Calculated properties

fcc elemental lithium(001) surface, 6.5 Å thick layer by WC -> density of states within about 0.2 eV of the Fermi level 0.599 states/eV per atom